Calculated properties

Task: estimate the rev-vdW-DF2 result for the surface reaction CHC_ads → C2_ads + H_ads on single-crystal Mo(111) (remark: not checked against measurements).
Answer: reaction energy with each species adsorbed separately -0.30 eV

Q: What does optB88-vdW//r2SCAN+rVV10 give for the reaction Ta(NMe2)5 → Ta(NMe2)4* + NMe2* (Ta(NMe2)5 = pentakis(dimethylamido)tantalum) at a full inhibitor layer of aniline (bound by aniline → C6H6N* + ½ H2; 1.9 per nm²), less one molecule per cell, on clean (0001) facet of Ru (surface cell area 1.57 nm²) (remark: not checked against measurements)?
A: The ΔE_r for forming the adsorbed products from the non-interacting reactants is -1.13 eV.